With r2SCAN, we obtain for Ba₃Pb₅ (space group Cmcm) a density of states N(E) averaged over approximately EF ± 0.4 eV of 0.466 states/eV per atom.
With r²SCAN+rVV10, we obtain for As substituting for Ta in 2H-TaS2 (space group P63/mmc) (1 in 8) (remark: doubtful: the cells may differ in a second way, such as a distortion that only some of them made, so their differences needn't come from the stated change) a density of states N(E) averaged over approximately EF ± 0.4 eV of 0.445 states/eV per atom.
Calculations on TiZr₂TaSe₈ (space group C2/m) with r²SCAN+D3(BJ) yield a density of states N(E) averaged over approximately EF ± 0.4 eV of 0.356 states/eV per atom.
With LAK, we obtain for TiNi₃Si₈ (space group R3̄m) a density of states N(E) averaged over approximately EF ± 0.4 eV of 0.340 states/eV per atom.
With r2SCAN, we obtain for Pb_Sn in VSnO₂ (space group R3̄m) (14.3% Pb doping) a density of states N(E) averaged over approximately EF ± 0.4 eV of 0.391 states/eV per atom, an electron spin polarization in an energy window around EF of 72.28 %, a net magnetic moment of the simulation cell (spin only) of 13.45 μB and a largest atomic spin magnetic moment of 1.641 μB.
With vdW-DF3-opt1, we obtain for Zr_Nb in NbPd₂ (space group Immm) (1 out of 9) a density of states N(E) averaged over approximately EF ± 0.4 eV of 0.646 states/eV per atom.
Calculations on shandite-type Pd₃Tl₂S₂ with LDA yield a density of states N(E) averaged over approximately EF ± 0.4 eV of 0.535 states/eV per atom.
With r2SCAN, we obtain for W_Hf in Hf₃VC₄ (space group Pm3̄m) (1 out of 12) a density of states N(E) averaged over approximately EF ± 0.4 eV of 0.327 states/eV per atom.